DFT results

Within RPBE, an O vacancy near the interface of SiO2 on the polar faces of 4H-SiC (3.5 Å into the amorphous SiO2 from interface 1, the Si face, (0001), of 4H-SiC against SiO2, total charge 0, reaction: Si-Si + NH3 → Si-NH2 + H-Si) (remark: one path at one site in one model; the bonds that change differ from those named; not checked against measurements) is found to have an E_IS relative to neutral site + NH3(g) of 0.18 eV and an E_FS relative to neutral site + NH3(g) of 0.28 eV.